Task: estimate the harmonic transition-state theory on rev-vdW-DF2 result for the reaction MoO2(NH3)Br2* → MoO2(NH2)Br2* + H* on Mo/N-terminated β-Mo2N(001) (remark: this method missed its lab check on barriers; a much lower path may exist).
Answer: log10 of the forward rate constant in s⁻¹ at 200 °C -6.2, log10 of the forward rate constant in s⁻¹ at 300 °C -2.9, log10 of the forward rate constant in s⁻¹ at 400 °C -0.5 and log10 k_b (s⁻¹ per site, unit coverages) at 300 °C -1.9

Task: estimate the harmonic transition-state theory on RPBE//rev-vdW-DF2 result for the reaction Ru(Me-amd)(CO)* → Ru(CO)* + Me-amd* on Ru(0001) precovered with 9.8 O per nm² (1.02 nm² cell, Me-amd: N,N'-dimethylacetamidinate) (remark: DFT didn't follow the whole path).
Answer: log10 of the forward rate constant in s⁻¹ at 200 °C -12.3, log10 of the forward rate constant in s⁻¹ at 300 °C -8.3, log10 of the forward rate constant in s⁻¹ at 400 °C -5.5 and log10 k_b (s⁻¹ per site, unit coverages) at 300 °C 0.8